DFT results

HISS run on Pd₄ZrCa₃(110) surface in P4/mmm, No. 123, 12.0 Å slab finished: calculated band gap = 0.00 eV
HSE06 hybrid DFT run on TaSi(001) surface in P2₁3, No. 198, 10.0 Å slab finished: calculated band gap = 0.00 eV
GGA-PBEsol run on Ni₂Co₂GeSi₃(110) surface in Fmm2, No. 42, 6.6 Å slab finished: calculated band gap = 0.00 eV
HSE06 hybrid DFT run on Al₇CdSr₂ in P-4m2, No. 115 finished: calculated band gap = 0.00 eV
HSE12s run on CoIrTiSi in F-43m, No. 216 (remark: not the ground state) finished: calculated band gap = 1.21 eV
HSE06 hybrid DFT run on Ti3Te in Pm-3m, (111) surface, 9.4 Å film finished: calculated band gap = 0.00 eV
GGA-PBEsol run on strontium carbonate(010) surface in P2₁/m, No. 11, 10.1 Å slab finished: calculated band gap = 4.21 eV
HSE06 hybrid DFT run on Zn₃MgSe₃Te(11-20) surface in P3m1, No. 156, 6.2 Å slab finished: calculated band gap = 3.01 eV